Simulation summary

Si0.5Ge0.5(100)-(2×1), with one H on each dimer atom, etch step H2O2(g) → H2O (near the surface, with no covalent bond to it) + O (on the site's own Ge and its neighbour Si), with the surface's Ge-Si (the named bond) parted (the first reaction of H2O2 near the Ge-Si dimer bond of (*Si)2(*SiH)GeH), reactant-state bonds at one Si centre: r(Si–H) = 1.49 Å, r(Si–Ge) = 2.38/2.39/2.44 Å, cell area = 1.22 nm² by HSE06-D3(BJ)//r²SCAN+rVV10 with a ωB97M-V cluster correction (remark: r2SCAN+rVV10 missed its lab check on barriers; another bond may react more easily; one random arrangement of the alloy) → Ea from the adsorbed state 1.31 eV, TS energy relative to separated reactants 1.07 eV, activation barrier in the reverse direction 5.87 eV, overall activation barrier (maximum energy increase from any state to a subsequent one) 1.31 eV
dimerized Si(100)-(2×1) surface saturated with one H atom per dimer atom, reaction SnCl4 → SnCl3* + Cl* (opening one of the surface's Si-Si bonds), slab cell with a surface area of 1.18 nm² by rev-vdW-DF2//r²SCAN+rVV10 (remark: r2SCAN+rVV10 missed its lab check on barriers; other bonds change too) → activation barrier relative to the adsorbed state 1.13 eV, TS energy relative to separated reactants 0.77 eV
amorphous SiO2 surface with an OH density of 4.1 nm⁻², reaction O-H* + SiMe3(NMe2) → O-SiMe3* + HNMe2 (first ligand exchange), lateral cell area of 1.45 nm² by HSE06-D3(BJ)//r²SCAN+rVV10 (remark: r2SCAN+rVV10 missed its lab check on barriers; a barrierless path may exist; a higher saddle may lie on the way; one patch of a glass that a learned potential made; the saddle covers only a later part of the step) → activation barrier from the start of the path 0.79 eV, transition state energy with respect to the isolated reactants -0.64 eV, Ea,rev (from adsorbed products) 0.92 eV, energetic span δE, max(Ej − Ei) with state j after state i, desorption included 0.79 eV
hydroxylated monoclinic ZrO2(-111) with 4.5×10¹⁴ cm⁻² bridging OH groups, reaction O-Hf(NEtMe)3* + H2O → O-Hf(NEtMe)2(OH)* + HNEtMe (co-reactant's ligand exchange; following O-H* + Hf(NEtMe)4 → O-Hf(NEtMe)3* + HNEtMe; the grafted Hf is bonded to two O of the surface), lateral cell area of 1.33 nm² by r²SCAN+rVV10 (remark: this method missed its lab check on barriers; a higher saddle may lie on the way; the barrier may be largely the molecule's release from another site) → Ea from the adsorbed state 1.12 eV, transition state energy with respect to the isolated reactants -0.19 eV, Ea,rev (from adsorbed products) 0.67 eV